[PET-OMAD-S (machine-learned potential)] BaSnGe2 (Cmcm, #63): vt (polycrystal) = 1.727 km s⁻¹, elastic Debye temperature θD = 191.7 K
[SevenNet-l3i5 (machine-learned potential)] IrRu3Rh6Ni2Al12 (Fmm2, #42): vt (polycrystal) = 2.770 km s⁻¹, elastic Debye temperature θD = 391.5 K
[Stillinger-Weber (force field)] Cd3Hg3S3Te2Se (P31m): vt (polycrystal) = 1.843 km s⁻¹, elastic Debye temperature θD = 201.8 K
[PET-OMat-S (machine-learned potential)] TaV3Nb2N6 (P-6, #174): vt (polycrystal) = 4.429 km s⁻¹, elastic Debye temperature θD = 667.4 K
[MACE-MPA-0+D3(BJ) (machine-learned potential)] SnGeSi4O12 (C2, #5): vt (polycrystal) = 3.141 km s⁻¹, elastic Debye temperature θD = 431.9 K
[SevenNet-0+D3(BJ) (machine-learned potential)] Ga3AsP2O12 (C2, #5): vt (polycrystal) = 2.594 km s⁻¹, elastic Debye temperature θD = 361.2 K
[PBEsol] ScAlIn2O6 (R3, #146): vt (polycrystal) = 3.643 km s⁻¹, elastic Debye temperature θD = 540.4 K
[PBE+D3] Cs3RbCl2Br2 (I4/mmm, #139): vt (polycrystal) = 1.314 km s⁻¹, elastic Debye temperature θD = 120.8 K
[MACE-MPA-0 (machine-learned potential)] Sc4PdPt3Sb4 (P-43m, #215): vt (polycrystal) = 2.315 km s⁻¹, elastic Debye temperature θD = 276.9 K
[SevenNet-l3i5+D3(BJ) (machine-learned potential)] Ca4HfSn3O12 (P-1, #2): vt (polycrystal) = 3.725 km s⁻¹, elastic Debye temperature θD = 530.8 K
[PBEsol] luzonite-type InGa3P4 (P-43m, #215): vt (polycrystal) = 3.249 km s⁻¹, elastic Debye temperature θD = 387.6 K
[PET-OMat-S (machine-learned potential)] ScIn2Al2GaN6 (Cm): vt (polycrystal) = 3.703 km s⁻¹, elastic Debye temperature θD = 521.4 K